DFT results

* amorphous SiO2 with 4.1 OH per nm², band of the rock of CH2 bonded to C and Si (mixed with the rock of CH2 bonded to two C; one mode per cell) at the reacting site after the step O-H* + O-Si(nPr)Cl2* → (O)2Si(nPr)Cl* + HCl (earlier: Si(nPr)Cl3 binds at O-H and loses Cl as HCl), 1.5 nm² cell: GGA-PBEsol (remark: not checked against measurements; one small patch, and a learned potential made the glass; the product may have lower forms; less sure, as it couples to atoms that were held) out-of-plane IR intensity per cell 0.3 km/mol
* H-terminated Si(111) (apart from the reaction site), band of the symmetric Si-H stretch of SiH2 bonded to two Si (one mode per cell) at the reacting site after the step Si2H6(g) → Si2H5* + H* (at two neighbouring top atoms (bare Si and bare Si)), 1.2 nm² cell: GGA-PBEsol (remark: not checked against measurements; the product may have lower forms; rough, from few k-points) IR intensity per cell summed over both in-plane directions 59 km/mol